Simulation summary

AlGeP (space group P3m1)
functional: MS2
V/N: 21.4 Å³/atom

Hf2TiNbN4 (space group P2/m)
functional: hybrid DFT (HSE06)
V/N: 10.8 Å³/atom

Hg2Zn4S3Se3 (space group P3m1), -2% uniaxial strain along [0001]
functional: DD-r2SCANH
calculated band gap: 1.81 eV

BaAgGa3 (space group I4mm), +2.4% biaxial strain in the (001) plane
functional: DFT (r2SCAN)
ε_⊥ (normal to the (001) plane): -2.232 %